{"formula": "amorphous SiO₂ with a surface OH concentration of 4.1 per nm²", "case": "reaction O-H* + O-TiI3* → (O)2TiI2* + HI (later ligand exchange; following O-H* + TiI4 → O-TiI3* + HI; the grafted Ti is bonded to one O and one OH of the surface), A = 1.45 nm² per surface cell", "xc": "transition-state theory on RPBE//r2SCAN+rVV10", "remark": "r2SCAN+rVV10 missed its lab check on barriers; one patch of a glass that a learned potential made", "log10(k/s⁻¹) at 100 °C": 8.0, "log10(k/s⁻¹) at 200 °C": 8.8, "log10(k/s⁻¹) at 300 °C": 9.4, "log10(k/s⁻¹) at 400 °C": 9.8}